D023 Al₃Ti (100) [I4/mmm, #139], 7.8 Å film | r2SCAN | surface energy 1.86 J/m2